First-principles data

According to ωB97M-V//r2SCAN+rVV10, the reaction Zr(OCH3)2* + F* + CH3OH(g) → Zr(OCH3)3* + HF(g) at the added Zr atom (originally bonded to 6 F) on β-ZrF4(100) decorated with a single ZrF4 unit (1.54 nm^2 surface supercell) (remark: not checked against measurements) has a reaction energy of ligand uptake of 0.09 eV.

According to TASK on r2SCAN geometries, In-doped cubic ZnS (F-43m) with 6.25% of the Zn sites substituted (1.6×10²¹ cm⁻³) (periodic charge-neutral doping, pristine r2SCAN lattice constants, SOC not included) (remark: not checked against measurements) has a total moment μ_tot per dopant of 1 Bohr magnetons, a magnetisation projected onto the In atom of 0.21 Bohr magnetons and a magnetization on the sites adjacent to In of 0.36 Bohr magnetons.

According to harmonic transition-state theory on optB88-vdW//rev-vdW-DF2, CH3OH(a) → CH2OH(a) + H(a) on Ru(0001) precovered with 0.6 p-cymene/nm² (1.59 nm² cell, cymene: p-cymene) (remark: the same calculation in rev-vdW-DF2 missed its lab check on clean surfaces' barriers) has a log10 k_fwd (s⁻¹) at 200 °C of 5.3, a log10 k_fwd (s⁻¹) at 300 °C of 6.5, a log10 k_fwd (s⁻¹) at 400 °C of 7.3 and a log10(k_rev/s⁻¹) at 300 °C, per site at unit coverages of 5.5.

At the LC-ωPBE-D3(BJ)/SMD//B3LYP-D4 level, the aqueous cleavage of the Si-Si bond of Si(NH2)3-SiH3 (a cluster model of silicon-rich nitride) by OH⁻ (3 further explicit waters, etchant at 1 mol/L, associative path) (remark: this method missed its lab check) shows a Δ‡G at 25 °C (greatest increase from the reactants or any preceding local minimum) of 65.6 kJ mol⁻¹ and a log10(k_Eyring/s⁻¹) per bond at 25 °C with 1 mol/L etchant of 1.3.

At the DFT-r2SCAN level, Tl on Si's site at the 30° Shockley partial in Si (Fd-3m) (Burgers vector 1/6⟨112⟩, line along ⟨110⟩, glide plane (111), core structure: glide set, with its core atoms paired along the line, one defect per 15.4 Å of line) (remark: this method missed its lab check) shows a dislocation binding energy of the defect with charge -1, positive if attractive of 0.52 eV, a dislocation binding energy of the defect with charge +1, positive if attractive of 0.89 eV and a dislocation binding energy of the defect with charge 0, positive if attractive of 0.74 eV.

At the LAK on r2SCAN geometries level, an O atom (bonded to 3 In and 1 Ga; 3.62 Å from the defect) at an O vacancy (charge 0; the missing O was bonded to 2 In and 2 Ga; nearest metals Ga at 1.3 Å, In at 1.9 Å, In at 2.2 Å, Ga at 2.6 Å and Ga at 3.6 Å) in amorphous oxide of In and Ga in the atomic ratio 1:1 (remark: such values missed their lab check; a learned potential made the glass) shows a C_Q(¹⁷O) of -3.87 MHz.

According to r2SCAN+rVV10, a Cl atom (bonded to Mo, and to Ir of the surface; Cl-Mo 2.54 Å, Cl-surface Ir 2.41 Å) of intact adsorbed MoOCl4 on O-covered Ir(111) (0.25 ML, fcc sites, 2×2) (adsorbed at a surface density of 0.98 × 10¹⁴ per cm²) (remark: at best metastable, as a reacted form is lower) has a height relative to the topmost heavy atom of the surface before adsorption of 1.1 Å.

According to r2SCAN+rVV10, the reaction N-H* + N-AlMe(OiPr)* → (N)2Al(OiPr)* + CH4 (later ligand exchange; following N-H* + AlMe2(OiPr) → N-AlMe(OiPr)* + CH4; the grafted Al is bonded to one N and two NH2 of the surface) on (0001) surface of β-Si3N4 covered with NH2 (6.0 nm⁻²) and NH (6.0 nm⁻²) (slab area 1.50 nm² per cell) (remark: other bonds change too) has a TS bond length of the new H-C bond of 1.39 Å, a TS bond length of the new Al-N bond of 1.86 Å, a TS bond length of the scissile N-H bond of 1.35 Å, a TS bond length of the scissile Al-C bond of 2.14 Å and a lower bound on the magnitude of the unstable-mode frequency at the transition state of 1110 1/cm.

According to r2SCAN+rVV10, a vacuum-separated Hf0.5Zr0.5O2 (-111) slab containing 6 cation layers and constructed from the monoclinic structure (space group P21/c) (Hf and Zr in alternate planes, with 2 H2O taken up on each face, doped with 2 La for Hf and 1 O vacancy per 44 Å² cell, dopants in the second cation layer at the face with the higher vacuum level before doping) (remark: not checked against measurements) has an average ECN of La of 7.0, an average La bond length of 2.401 Å, an average Bader effective charge of La of 2.12 e, a minimum distance between lanthanum atoms of 3.66 Å, a minimum La–oxygen vacancy separation of 3.48 Å and an average change in bond vectors far from the dopants of 0.05 Å.

According to HSE06 on r2SCAN geometries, an O atom (bonded to 3 In and 1 Ga; 2.78 Å from the defect) at an O vacancy (charge +2; the missing O was bonded to 2 In and 1 Ga; nearest metals Ga at 2.0 Å, In at 2.3 Å, In at 2.6 Å, Ga at 2.9 Å and Ga at 3.7 Å) in amorphous oxide of In and Ga in the atomic ratio 2:1 (remark: such values missed their lab check; a learned potential made the glass) has a C_Q(¹⁷O) of -4.11 MHz.

At the CCSD(T)//ωB97X-D3(BJ) level, the gas-phase dissociative ionization e⁻ + IrCp(N2) → IrCp⁺ + N2 + 2 e⁻ (remark: not checked against measurements) shows a minimum energy thermochemically required for the reaction at 0 K of 7.89 eV.

At the LAK on r2SCAN geometries level, the F-43m GaSb host with indium incorporated at 3.12% of the gallium lattice positions (5.5×10²⁰ cm⁻³) (neutral dopants in a periodic supercell, lattice constants fixed at the undoped r2SCAN+rVV10 values, without SOC) (remark: the same calculation in HSE06 missed its lab check) shows a calculated doping-induced band gap change between the host-like band edges of 0.014 eV.

At the DFT-PBEsol level, fcc Rh symmetric tilt Σ5 (310)/[001] GB with Ge solute (1 solute atom per 0.91 nm²) (remark: the same calculation in r2SCAN missed its lab check) shows an E_seg at the most favorable segregation site, relative to a substitutional site in bulk Rh (negative if bound) of -0.67 eV.

At the ωB97M-V/SMD//B3LYP-D4 level, the hafnium silicate model compound SiF3-OHf(OH)3 undergoing Si–O cleavage by HF combined with H3O⁺ in aqueous medium (associative route in 1 M pre-associated etchant with 3 extra explicit solvent waters) (remark: this method missed its lab check; includes the metal's uptake of water; the metal may hold too few waters; forms with a further bridge, which can be much lower, were left out) shows an Int3 adduct free energy vs. free reactants (25 °C) of -87.6 kJ mol⁻¹, a Gibbs energy ΔG of the fourth TS (silicon–oxygen bond cleavage and hydrogen transfer) relative to the separate reactants at 25 °C of -59.3 kJ mol⁻¹ and a G_rel of the product complex (25 °C, reference: infinitely separated reactants) of -78.2 kJ mol⁻¹.

According to r2SCAN+rVV10, the reaction Zn(C2H5)2(g) → ZnC2H5* + C2H5* (dissociative adsorption) at two atoms of one trimer (bare As and bare As) on bare InAs(111)B-(2×2) (periodic surface cell, 1.92 nm²) (remark: this method missed its lab check on barriers) has an energy barrier measured from the adsorbed state of 0.76 eV, a saddle-point energy relative to the separated reactants of 0.10 eV, an activation energy for the back reaction of 1.38 eV and an overall energy barrier (largest rise from any state to a later one) of 0.76 eV.

According to r2SCAN+rVV10//rev-vdW-DF2, the reaction Ti(N(CH3)2)(NH3)(Cp)* → Ti(N(CH3)2)(Cp)* + NH3* on N/Ti-terminated TiN(100) (remark: the same calculation in rev-vdW-DF2 missed its lab check) has a forward barrier Ea,fwd, referenced to the adsorbed reactant of 0.00 eV.

At the DFT-r2SCAN level, polar orthorhombic (Pca21) ZrO2 ((011)-oriented layer strained biaxially by -3%, whole-crystal polarization flip by way of the tetragonal polymorph) (remark: the same calculation in r2SCAN+rVV10 missed its lab check; real films switch at far lower fields) shows an intrinsic coercive field from max. dE/dP along the path, forward switching of 9.1 MV/cm and a homogeneous-switching coercive field from the path's steepest slope, backward of 8.9 MV/cm.

At the DFT-r2SCAN level, an O atom (bonded to 1 In and 2 Ga; 3.67 Å from the defect) at interstitial H (charge -1; as a hydroxyl; nearest metals In at 2.6 Å, In at 2.7 Å, Ga at 2.7 Å, In at 2.8 Å and In at 3.0 Å) in amorphous In-Ga-Zn oxide (In:Ga:Zn = 2:1:2) (remark: not checked against measurements; a learned potential made the glass; it may ionize in a larger cell; metals trap two of the electrons, and in HSE06 such forms are almost never as stable as charge +1; includes a lasting rearrangement of the glass; without the cell's charged background, about 0.2 eV higher per unit of positive charge; with the core hole its sign may differ) shows an O 1s BE shift (initial state only) vs. mean O BE of the defect-free film of 0.16 eV and an O 1s binding energy shift in the initial-state approximation, relative to the same atom without the defect of -0.08 eV.

According to DFT-r2SCAN, centrosymmetric tetragonal P42/nmc HfO2 with S on 1.56% of the anion positions (σ = 0, Hf32O63S supercell) (remark: the same calculation in r2SCAN+rVV10 missed its lab check; the tetragonal cell is distorted, and is tetragonal only on average) has a relative energy (polar Pca2_1 phase = 0) of 68.5 meV per formula unit.

According to transition-state theory on r2SCAN+rVV10, the etch step *TaF + *F → TaF2(g) (the Ta is an adatom, and takes F from the terrace) on Ta(110) with 0.8×10¹⁴ F/cm² on its terrace (1.23 nm^2 surface supercell) (remark: not checked against measurements; a higher saddle may lie on the way; the products lie above the transition state) has a log10 of the rate constant for crossing the barrier (in s⁻¹) at 25 °C of 0.1, a log10 of the rate constant for crossing the barrier (in s⁻¹) at 250 °C of 5.3 and a log10 of the rate constant for crossing the barrier (in s⁻¹) at 600 °C of 8.0.

At the DFT-HSE06 level, C_O + H near the interface of amorphous HfO2 on amorphous InGaZnO4 (in the amorphous InGaZnO4, 3.1 Å away from interface 1) (remark: one site in one model; its depth differs with its charge) shows a total spin moment in charge state 0 of 1 Bohr magnetons and a largest Hirshfeld-projected spin on any one atom, an C atom, charge state 0 of 0.60 Bohr magnetons.

At the RPBE on rescaled r2SCAN geometries level, cleavage fracture on (001) planes in zirconium disilicide (ZrSi2) (#63) (C49 (axes c < a < b), 1.83 Å gap between the separated planes, Zr plus Si outermost on each side) (remark: not checked against measurements) shows a Griffith work of fracture after relaxation in a 1×1 in-plane cell (both fracture surfaces together) of 2.62 J/m2, an unrelaxed work of separation (both surfaces combined) of 2.96 J/m2 and an ideal cleavage strength (rigid separation, estimated at the opening where the r2SCAN stress peaks) of 26.9 GPa.

According to LAK on r2SCAN geometries, an O atom (bonded to 2 In, 1 Ga and 1 Zn; 3.05 Å from the defect) at an O vacancy (charge +2; the missing O was bonded to 2 In and 1 Zn; nearest metals Zn at 2.4 Å, Zn at 2.6 Å, In at 2.7 Å, In at 3.0 Å and In at 3.1 Å) in amorphous In-Ga-Zn oxide (In:Ga:Zn = 2:1:3) (remark: such values missed their lab check; a learned potential made the glass) has a C_Q(¹⁷O) of 2.45 MHz.

According to TASK, interstitial O near the interface of amorphous ZrO2 on amorphous Al2O3 (4.4 Å into the amorphous ZrO2 from interface 2, bonded to 2 O + 1 Zr at charge +2, bonded to 3 Zr at charge -2) (remark: one site in one model; includes a wider rearrangement of the stack; the defect moves or rebonds away from this site; its depth differs with its charge; the same calculation in HSE06 missed its lab check) has a Fermi level above the amorphous ZrO2 VBM at which charge states 0 and -2 have equal formation energy of 1.12 eV.

At the DFT-r2SCAN level, P substituted at the Ti position in non-crystalline TiB2 (average over sites) (remark: not checked against measurements; a learned potential made the glass; some hops end in hardly any well; some hops differ from the host atom's; only 2 sites gave a value; sites were chosen for an easy hop of the host's atom) shows a vacancy-mechanism activation energy referenced to Ti self-diffusion, ΔEm − Eb with Eb positive for attraction of -1.17 eV.

At the binary-encounter-Bethe (BEB) theory on G0W0 levels//ωB97X-D3(BJ) level, gaseous Cr(CO)4(PF3) (name: tetracarbonyl(trifluorophosphine)chromium) (remark: not checked against measurements) shows a peak electron-impact total ionization cross section (TICS) of 22.0 Å² and an electron kinetic energy at the ionisation cross-section peak (E_peak) of 98 eV.

According to LAK on r2SCAN geometries, a Zn atom (bonded to 4 O at 1.92 to 2.08 Å) in amorphous indium gallium zinc oxide with an atomic ratio of In:Ga:Zn = 1:3:6 (quenched structure 6, no defects) (remark: such values missed their lab check; a learned potential made the glass) has a C_Q (e²qQ/h) of ⁶⁷Zn of -24.3 MHz.

At the DFT-PBEsol level, the band of the Si-O stretch of OH bonded to Si (mixed with the motion of the slab's own bonds; the lower in wavenumber of 2 such; 2 modes per cell) at the reacting site before the step O-HfCl3* + O → O-HfOCl2* + Cl (earlier: HfCl4 binds at O-H and loses Cl as HCl) on α-cristobalite SiO2(101) slab bearing 4.9 single silanols (≡Si-OH) per square nanometer of surface (supercell cross-section 1.6 nm²) (remark: not checked against measurements) shows an integrated IR absorption intensity per cell, polarised along the surface normal of 120 km/mol.

At the HSE06-D3(BJ)//r2SCAN+rVV10 level, the reaction O-H* + SiCl4 → O-SiCl3* + HCl (first ligand exchange) on hydroxylated monoclinic HfO2(-111), with 2.3 terminal OH, 2.3 bridging OH and 2.3 H2O per nm² (1.31 nm² cell) (remark: other bonds change too) shows a calculated HOMO–LUMO gap of the thin slab after reaction (including surface states, any gaseous by-product removed) of 5.83 eV, a post-reaction HOMO level of the slab relative to E_vac (any gaseous by-product removed) of -7.59 eV and a slab LUMO energy relative to vacuum after the reaction step (any gaseous product removed) of -1.76 eV.

At the DFT-PBEsol level, the band of the bend of NH bonded to three Al (the highest in wavenumber of 4 such; one mode per cell) at the reacting site after the step N-H* + HfCl4 → N-HfCl3* + HCl on saturated AlN(10-10) with one Al–NH2 bond per topmost Al and one N–H bond per topmost N (supercell cross-section 0.9 nm²) (remark: the product may have lower forms) shows a ν̃_harm of 1085 1/cm.

According to DFT (LDA), Janus monolayer PbSnSe2 of SnS type with Sn–Se in the top sublayer and Pb–Se in the bottom sublayer (undistorted form, cell fixed to the polar phase) (remark: not checked against measurements; it has no polar well) has an energy relative to the polar phase of 0.01 meV per 4-atom cell.

At the DFT-HSE06 level, interstitial Mn in zinc-blende ZnSe (F-43m) (remark: a lower state may be missing; less sure for a partly filled d or f shell; the host's gap may be too narrow; this method missed its lab check) shows an ε(2+/+) − Ev of 2.02 eV and an Ec − ε(2+/+) of 0.40 eV.